First-principles data

compound, case, theory, remark, "lowest segregation energy, referenced to an interstitial site in bulk Ir (negative values favour segregation) [eV]"
C at the coincidence interface of Ir(111) with N-terminated TiN(111), "one solute atom per 1.02 nm², matched at 16:13 surface cells, rotated by 13.9°, TiN strained by 0.8% and 0.8%", RPBE, "not checked against measurements; an idealized interface, with no sites tried inside the TiN", -1.95